Computed values

formula, system, theory, remark, "ionisation energy (from the bulk band edge, mean of both faces) [eV]"
freestanding (211)-oriented antipolar Pbca ZrO2 thin film with a thickness of 2 cation layers, "indexed on a 10.1 × 5.3 × 5.1 Å cell, bare", r²SCAN+rVV10, the same calculation in HSE06 missed its lab check; it may have no barrier to the lower form; only metastable; the k-mesh can miss a band edge, 7.30